{"formula": "P2/c GdTaO4(010)/P63/m PrBr3(10-10) heterostructure", "xc": "r2SCAN+rVV10 with HSE06 band edges", "remark": "4f levels left out", "barrier height for holes going from the film to the substrate [eV]": -1.51, "barrier height for electrons going from the substrate to the film [eV]": -0.216}
{"formula": "P42/mnm GeO2(100)/P63/mmc BaAgP(10-10) heterostructure", "xc": "r2SCAN+rVV10 with HSE06 band edges", "barrier height for holes going from the film to the substrate [eV]": -3.69, "barrier height for electrons going from the substrate to the film [eV]": -0.677}
{"formula": "P63/mmc La(0001) on Fd-3m ZnAl2O4(111)", "xc": "r2SCAN+rVV10", "shortest nearest-neighbour distance across the interface [Å]": 2.27}
{"formula": "Ru3Ir on an a-HfO2 substrate", "xc": "DFT (r2SCAN)", "remark": "a learned potential made the glass", "work function Φ of the detached electrode [eV]": 4.55, "unrelaxed work of separation [J m⁻²]": 2.12}
{"formula": "Ba6SbP3", "sg": "P21/m", "xc": "DFT (r2SCAN)", "bulk elastic modulus [GPa]": 29}
{"formula": "P63/mmc K3P(10-11) deposited on I-42d CuInSe2(103)", "xc": "r2SCAN+rVV10", "work per unit area to separate the interface into two free surfaces [J m⁻²]": 1.13, "shortest nearest-neighbour distance across the interface [Å]": 2.46, "interface dipole (ID) [eV]": -3.55}
{"formula": "P6/mmm MgB2(10-11) deposited on Cmcm VB(010)", "xc": "r2SCAN+rVV10", "work per unit area to separate the interface into two free surfaces [J m⁻²]": 4.36, "shortest nearest-neighbour distance across the interface [Å]": 1.80, "work function of the film minus that of the substrate [eV]": -0.364}
{"formula": "P42/mnm MgF2(101)/Fm-3m NaF(100) heterostructure, lattice match 2", "xc": "r2SCAN+rVV10 with HSE06 band edges", "barrier height for holes going from the film to the substrate [eV]": -0.547, "barrier height for electrons going from the substrate to the film [eV]": 0.248}
{"formula": "I4/mmm Ba2SnO4(001)/I-4 InPS4(100) heterostructure", "xc": "r2SCAN+rVV10 with HSE06 band edges", "barrier height for holes going from the film to the substrate [eV]": 1.68, "barrier height for electrons going from the substrate to the film [eV]": 2.64}
{"formula": "Pnma Sr2Ge(001)/P63mc BeO(10-10) heterostructure", "xc": "r2SCAN+rVV10 with HSE06 band edges", "barrier height for holes going from the film to the substrate [eV]": 5.23, "barrier height for electrons going from the substrate to the film [eV]": -3.58}
{"formula": "Im-3m Na(111) deposited on Cmcm CaTi2O4(010), lattice match 4", "xc": "r2SCAN+rVV10", "work per unit area to separate the interface into two free surfaces [J m⁻²]": 1.01, "shortest nearest-neighbour distance across the interface [Å]": 2.29, "work function of the film minus that of the substrate [eV]": -1.35}
{"formula": "I4/mmm Ba2ZnN2(001)/P63/mmc MoTe2(0001) heterostructure", "xc": "r2SCAN+rVV10 with HSE06 band edges", "barrier height for holes going from the film to the substrate [eV]": 0.551, "barrier height for electrons going from the substrate to the film [eV]": 0.526}
{"formula": "Fm-3m Au(111) deposited on F-43m BeS(110)", "xc": "r2SCAN+rVV10 with HSE06 band edges", "remark": "this method failed a lab check: a barrier's change between two metals on one substrate", "n-SBH [eV]": 1.69, "p-SBH [eV]": 2.39}
{"formula": "CuGa3As2Se2", "sg": "P-4m2", "xc": "DFT (r2SCAN)", "shear modulus [GPa]": 38, "E-modulus [GPa]": 97}
{"formula": "Cm AlGa3N4(010) [wurtzite (11-20)]/I-42d CuInS2(103) heterostructure", "xc": "r2SCAN+rVV10 with HSE06 band edges", "barrier height for holes going from the film to the substrate [eV]": -1.25, "barrier height for electrons going from the substrate to the film [eV]": 1.29}
{"formula": "R-3m RbHoS2(0001) deposited on Fddd RuGa2(001)", "xc": "r2SCAN+rVV10", "work per unit area to separate the interface into two free surfaces [J m⁻²]": 0.322, "shortest nearest-neighbour distance across the interface [Å]": 3.51, "interface dipole (ID) [eV]": -2.55}
{"formula": "Fm-3m Yb(100) deposited on I41/a BaMoO4(112), lattice match 2", "xc": "r2SCAN+rVV10", "remark": "this method failed a lab check: work of separation", "work per unit area to separate the interface into two free surfaces [J m⁻²]": 1.59}
{"formula": "P3121 IrGe4(0001) deposited on Pm-3m TbMg(111)", "xc": "r2SCAN+rVV10", "work per unit area to separate the interface into two free surfaces [J m⁻²]": 3.43, "shortest nearest-neighbour distance across the interface [Å]": 2.62, "work function of the film minus that of the substrate [eV]": 1.85}
{"formula": "I-42m Ag2ZnSnS4(103) deposited on I41/amd HfSiO4(101)", "xc": "r2SCAN+rVV10", "work per unit area to separate the interface into two free surfaces [J m⁻²]": 1.20, "shortest nearest-neighbour distance across the interface [Å]": 2.10, "interface dipole (ID) [eV]": 1.79}
{"formula": "Fm-3m VH2(111) deposited on Fm-3m Cu(100), lattice match 4", "xc": "r2SCAN+rVV10", "work per unit area to separate the interface into two free surfaces [J m⁻²]": 2.54, "shortest nearest-neighbour distance across the interface [Å]": 1.68, "work function of the film minus that of the substrate [eV]": -0.0633}
{"formula": "Fm-3m Au(110) deposited on P-62m SrP(10-10)", "xc": "r2SCAN+rVV10 with HSE06 band edges", "remark": "this method failed a lab check: a barrier's change between two metals on one substrate", "n-SBH [eV]": 0.815, "p-SBH [eV]": 0.321}
{"formula": "I4/mcm TlInTe2(100) on P63mc CdSe(10-10)", "xc": "r2SCAN+rVV10 with HSE06 band edges", "barrier height for holes going from the film to the substrate [eV]": 0.432, "barrier height for electrons going from the substrate to the film [eV]": -0.112}
{"formula": "Au(111) on CaF2(110) (fluorite structure)", "xc": "r2SCAN+rVV10", "remark": "this method failed a lab check: a work of adhesion's change between two substrates", "reversible work per unit area to separate the interface into two free surfaces [J m⁻²]": 0.480, "interfacial work of adhesion (bounded above by 2γ of the metal) [J m⁻²]": 0.478, "equilibrium wetting angle θeq [°]": 128}
{"formula": "Pmmn RuB2(001) deposited on F-43m SiC(110)", "xc": "r2SCAN+rVV10 with HSE06 band edges", "remark": "this method failed a lab check: a barrier's change between two metals on one substrate", "n-SBH [eV]": 0.830, "p-SBH [eV]": 1.39}
{"formula": "Pm-3m TiRe(110) on C2/m Al2O3(100)", "xc": "r2SCAN+rVV10", "remark": "this method failed a lab check: work of separation", "work per unit area to separate the interface into two free surfaces [J m⁻²]": 1.00}
{"formula": "Fm-3m CaSe(100) deposited on I-42m Cu2WS4(001)", "xc": "r2SCAN+rVV10", "work per unit area to separate the interface into two free surfaces [J m⁻²]": 0.288, "shortest nearest-neighbour distance across the interface [Å]": 3.25, "interface dipole (ID) [eV]": -0.187}
{"formula": "I4/mmm In(110) deposited on Cmcm ZrSi(010)", "xc": "r2SCAN+rVV10", "work per unit area to separate the interface into two free surfaces [J m⁻²]": 1.56, "shortest nearest-neighbour distance across the interface [Å]": 2.79, "work function of the film minus that of the substrate [eV]": -0.431}
{"formula": "2D heterostructure PtTeSe/Sb2Te3", "xc": "r2SCAN+rVV10", "binding energy per unit area [meV/Å^2]": 16.3, "interlayer spacing [Å]": 3.37, "interfacial dipole shift [eV]": 0.222}
{"formula": "Pnma NiSi(001) on Fm-3m Cu(100), fit 2", "xc": "r2SCAN+rVV10", "work per unit area to separate the interface into two free surfaces [J m⁻²]": 3.17, "shortest nearest-neighbour distance across the interface [Å]": 2.23, "work function of the film minus that of the substrate [eV]": -0.137}
{"formula": "I41/amd Sn(100) on Cmcm YGe(001), fit 3", "xc": "r2SCAN+rVV10", "work per unit area to separate the interface into two free surfaces [J m⁻²]": 1.32, "shortest nearest-neighbour distance across the interface [Å]": 2.82, "work function of the film minus that of the substrate [eV]": 0.921}
{"formula": "LiPuAs2", "sg": "P21/m", "xc": "DFT (r2SCAN)", "calculated bandgap [eV]": 0.00}
{"formula": "P63/mmc ZrNi3(10-10) on R-3m Bi2Se3(0001)", "xc": "r2SCAN+rVV10", "shortest nearest-neighbour distance across the interface [Å]": 2.20, "interface dipole (ID) [eV]": -0.345}